First-principles data

At the MACE-MPA-0 (machine-learned potential) level, Hf₂TiWO₈ (space group Pmmm, No. 47) (+1.6% [100] uniaxial strain) shows an E_strain of 2.596 meV per atom and a uniaxial tensile stress (negative in compression) of 4.259 GPa.
According to DFT-LDA, CdHgSSe (space group R3m, No. 160) (+0.8% [0001] uniaxial strain) has an E_strain of 0.346 meV per atom and a uniaxial tensile stress (negative in compression) of 0.532 GPa.
According to PET-MAD-S 1.6 (machine-learned potential), rock-salt TiN (space group Fm-3m) (+0.8% biaxial strain in the (111) plane) has an E_strain of 1.624 meV per atom and a direction-averaged in-plane stress σip (positive for tension) of 3.401 GPa.
At the DFT (PBEsol) level, SrGaGeH (space group P3m1, No. 156) ((101̄0) biaxial strain, ε = -2%) shows an E_strain of 5.174 meV per atom and a direction-averaged in-plane stress σip (positive for tension) of -2.254 GPa.
According to DFT-LDA, CuAlCl₂Br₂ (space group Cm, No. 8) (+2% [010] uniaxial strain) has an E_strain of 2.148 meV per atom and a uniaxial tensile stress (negative in compression) of 1.552 GPa.
According to SevenNet-l3i5 (machine-learned potential), SiZrO₄ (space group I4̄m2, No. 119) ((001) biaxial strain, ε = -3.6%) has an E_strain of 25.42 meV per atom and a direction-averaged in-plane stress σip (positive for tension) of -9.714 GPa.
At the PET-MAD-S 1.6 (machine-learned potential) level, a free-standing 2D crystal of WMoS₄ (-0.75% in-plane uniaxial strain perpendicular to the shortest lattice vector) shows an E_strain of 0.680 meV per atom and an in-plane uniaxial stress (+ tensile, − compressive) of -0.990 N/m.
At the SevenNet-0 (machine-learned potential) level, TaTi₂C₂Si (space group P6̄m2, No. 187) (+1.6% [112̄0] uniaxial strain) shows an E_strain of 2.111 meV per atom and a uniaxial tensile stress (negative in compression) of 3.391 GPa.